DFT results

At the SevenNet-0 (machine-learned potential) level, La2AsN in P4/mmm (+2.4% strain applied along the [110] axis) shows a strain energy of 5.494 meV per atom and a longitudinal stress in uniaxial tension (+) or compression (−) of 2.890 GPa.

At the r2SCAN level, TiNbMo14 in Cmmm (+1.5% strain applied along the [001] axis) (remark: doubtful) shows a strain energy of 2.981 meV per atom.

According to PET-OMat-S (machine-learned potential), Ga2Sc3N5 in C2/m (+1% biaxial strain parallel to (010)) has a strain energy of 2.481 meV per atom and a mean in-plane stress (negative in compression) of 3.543 GPa.

According to HSEsol, Pt9AuSn2 in P4/mmm (+2% biaxial strain parallel to (001)) (remark: doubtful) has a strain energy of 5.416 meV per atom.

At the CHGNet 0.3.0 (machine-learned potential) level, CaRu2S5O in Cm (-2% strain applied along the [100] axis) shows a strain energy of 1.183 meV per atom and a longitudinal stress in uniaxial tension (+) or compression (−) of -1.160 GPa.

At the PBEsol level, Ag2ZnSiO4 in Pc (-1.6% biaxial strain parallel to (001)) shows a strain energy of 2.360 meV per atom and a mean in-plane stress (negative in compression) of -1.695 GPa.

According to PET-OMat-S (machine-learned potential), Ti2PSb in P63/mmc (+1% strain applied along the [11-20] axis) has a strain energy of 0.813 meV per atom and a longitudinal stress in uniaxial tension (+) or compression (−) of 1.403 GPa.

According to r2SCAN, Ta2CoIrGe2 in Pmc21 (+2.4% biaxial strain parallel to (100)) has a strain energy of 16.49 meV per atom and a mean in-plane stress (negative in compression) of 7.198 GPa.